| compound | system | theory | remark | harmonic frequency [cm⁻¹] |
|---|---|---|---|---|
| α-cristobalite SiO2(101) with 4.9 single silanols per nm² | band of the Si-O stretch of O bonded to In and Si (one mode per cell) at the reacting site after the step In-O-H* + HfCl4 → In-O-HfCl3* + HCl (earlier: InMe3 binds at O-H and loses Me as CH4, then H2O replaces the grafted group's Me with OH, releasing CH4 (twice)), 1.6 nm² cell | rev-vdW-DF2 | such values missed their lab check in r2SCAN+rVV10; the product may have lower forms | 1022 |